First-principles data

## ordered In₀.₅Al₀.₅Sb [#115], ε_[001] = +1.6%, uniaxial
DFT (PBEsol) results
lattice parameter a: 4.449 Å
cell parameter along the c axis: 6.403 Å
calculated density: 5.049 g/cc
mean nearest-neighbour distance: 2.712 Å
minimum distance from Al to its nearest neighbors: 2.683 Å
longest Al–X distance (X = first-shell neighbor): 2.683 Å

## zinc-blende GaN [F-43m], +3% uniaxial strain along [111], other dimensions held
r2SCAN+D3(BJ) results
computed VBM–CBM gap: 1.89 eV
experiment: unstrained GaN (cubic, F-43m): band gap = 3.3 eV

## Co1 Fe2 Ni1 [#123], pressurized to 5 GPa
MEAM (force field) results
remark: doubtful: it relaxed to a cell whose proportions differ from the given one's by over 8%
volume per atom: 11.3 Å³/atom

## VSn2S6 [P-3m1], -2% biaxial strain in the (0001) plane
PBE+D3(BJ) results
remark: doubtful
mean density of states in a window of roughly ±0.2 eV centred on EF: 0.197 states/eV per atom
spin polarisation in the vicinity of the Fermi level: 92.29 %